compound; symmetry; functional; result
ferroelectric Sn2P2S6; -; r²SCAN + spin-orbit coupling; "valence-band spin-splitting energy 7 meV; conduction band spin-splitting energy 18 meV"
trigonal ZnHfN2; P3m1, trigonal; r²SCAN + spin-orbit coupling; "valence-band spin-splitting energy 0.00 meV; conduction band spin-splitting energy 27 meV"
orthorhombic ZrP2S7; Fddd, orthorhombic; r²SCAN + spin-orbit coupling; "valence-band spin-splitting energy 0.00 meV; k-linear spin-splitting coefficient of the valence band 0.00 eV Å; conduction band spin-splitting energy 0.00 meV; spin-splitting coefficient αCB 0.00 eV Å"
trigonal BaMgBe2(BO3)2F2; P-3c1, trigonal; r²SCAN + spin-orbit coupling; "valence-band spin-splitting energy 0.00 meV; k-linear spin-splitting coefficient of the valence band 0.00 eV Å; conduction band spin-splitting energy 0.00 meV; spin-splitting coefficient αCB 0.00 eV Å"
monoclinic Ag2CO3; C2/c, monoclinic; r²SCAN + spin-orbit coupling; "valence-band spin-splitting energy 0.00 meV; k-linear spin-splitting coefficient of the valence band 0.00 eV Å; conduction band spin-splitting energy 0.00 meV; spin-splitting coefficient αCB 0.00 eV Å"
orthorhombic NaAgPdSe2; Cmc21, orthorhombic; r²SCAN + spin-orbit coupling; "valence-band spin-splitting energy 2 meV; k-linear spin-splitting coefficient of the valence band 0.09 eV Å; conduction band spin-splitting energy 10 meV"
trigonal Rb2Sn2SbP; P3m1, trigonal; r²SCAN + spin-orbit coupling; "valence-band spin-splitting energy 0.00 meV; conduction band spin-splitting energy 35 meV; spin-splitting coefficient αCB 0.76 eV Å"
monoclinic TlAlV2O8; C2/m, monoclinic; r²SCAN + spin-orbit coupling; "valence-band spin-splitting energy 0.00 meV; k-linear spin-splitting coefficient of the valence band 0.00 eV Å; conduction band spin-splitting energy 0.00 meV; spin-splitting coefficient αCB 0.00 eV Å"
rhombohedral ZnSnF6; R-3, rhombohedral; r²SCAN + spin-orbit coupling; "valence-band spin-splitting energy 0.00 meV; k-linear spin-splitting coefficient of the valence band 0.00 eV Å; conduction band spin-splitting energy 0.00 meV; spin-splitting coefficient αCB 0.00 eV Å"
monoclinic SrAlSb2; C2/c, monoclinic; r²SCAN + spin-orbit coupling; "valence-band spin-splitting energy 0.00 meV; k-linear spin-splitting coefficient of the valence band 0.00 eV Å; conduction band spin-splitting energy 0.00 meV; spin-splitting coefficient αCB 0.00 eV Å"
monoclinic La8MgHf4O20; Pm, monoclinic; r²SCAN + spin-orbit coupling; "valence-band spin-splitting energy 9 meV; k-linear spin-splitting coefficient of the valence band 0.14 eV Å; conduction band spin-splitting energy 31 meV; spin-splitting coefficient αCB 0.30 eV Å"
C8H14N2O2; P-1; r²SCAN + spin-orbit coupling; "valence-band spin-splitting energy 0.00 meV; k-linear spin-splitting coefficient of the valence band 0.00 eV Å; conduction band spin-splitting energy 0.00 meV; spin-splitting coefficient αCB 0.00 eV Å"
monoclinic Hg3HfS2Cl6; P21/c, monoclinic; r²SCAN + spin-orbit coupling; "valence-band spin-splitting energy 0.00 meV; k-linear spin-splitting coefficient of the valence band 0.00 eV Å; conduction band spin-splitting energy 0.00 meV; spin-splitting coefficient αCB 0.00 eV Å"
tetragonal Rb3Pb2Br5Cl2; I4/mmm, tetragonal; r²SCAN + spin-orbit coupling; "valence-band spin-splitting energy 0.00 meV; k-linear spin-splitting coefficient of the valence band 0.00 eV Å; conduction band spin-splitting energy 0.00 meV; spin-splitting coefficient αCB 0.00 eV Å"
tetragonal Li2SrGeSe4; I-42m, tetragonal; r²SCAN + spin-orbit coupling; "valence-band spin-splitting energy 0.00 meV; k-linear spin-splitting coefficient of the valence band 0.10 eV Å; conduction band spin-splitting energy 0.00 meV"
monoclinic ordered InI0.2Cl0.8; C2/m, monoclinic; r²SCAN + spin-orbit coupling; "valence-band spin-splitting energy 0.00 meV; k-linear spin-splitting coefficient of the valence band 0.00 eV Å; conduction band spin-splitting energy 0.00 meV; spin-splitting coefficient αCB 0.00 eV Å"
monoclinic Bi10Mo3O24; C2, monoclinic; r²SCAN + spin-orbit coupling; "valence-band spin-splitting energy 11 meV; conduction band spin-splitting energy 86 meV; spin-splitting coefficient αCB 0.35 eV Å"
Tl2IBr3; Ibam; r²SCAN + spin-orbit coupling; "valence-band spin-splitting energy 0.00 meV; k-linear spin-splitting coefficient of the valence band 0.00 eV Å; conduction band spin-splitting energy 0.00 meV; spin-splitting coefficient αCB 0.00 eV Å"
orthorhombic SrBiGaO4; Cmcm, orthorhombic; r²SCAN + spin-orbit coupling; "valence-band spin-splitting energy 0.00 meV; k-linear spin-splitting coefficient of the valence band 0.00 eV Å; conduction band spin-splitting energy 0.00 meV; spin-splitting coefficient αCB 0.00 eV Å"
monoclinic Rb2Mg(SO4)2·6H2O; P21/c, monoclinic; r²SCAN + spin-orbit coupling; "valence-band spin-splitting energy 0.00 meV; k-linear spin-splitting coefficient of the valence band 0.00 eV Å; conduction band spin-splitting energy 0.00 meV; spin-splitting coefficient αCB 0.00 eV Å"
orthorhombic SrAg2SnS4; I222, orthorhombic; r²SCAN + spin-orbit coupling; "valence-band spin-splitting energy 0.00 meV; conduction band spin-splitting energy 0.00 meV"
CsTlF2; C2/m; r²SCAN + spin-orbit coupling; "valence-band spin-splitting energy 0.00 meV; k-linear spin-splitting coefficient of the valence band 0.00 eV Å; conduction band spin-splitting energy 0.00 meV; spin-splitting coefficient αCB 0.00 eV Å"
Rb2TlCd2F7; I4/mmm; r²SCAN + spin-orbit coupling; "valence-band spin-splitting energy 0.00 meV; k-linear spin-splitting coefficient of the valence band 0.00 eV Å; conduction band spin-splitting energy 0.00 meV; spin-splitting coefficient αCB 0.00 eV Å"
monoclinic K5Zr2F13; C2/m, monoclinic; r²SCAN + spin-orbit coupling; "valence-band spin-splitting energy 0.00 meV; k-linear spin-splitting coefficient of the valence band 0.00 eV Å; conduction band spin-splitting energy 0.00 meV; spin-splitting coefficient αCB 0.00 eV Å"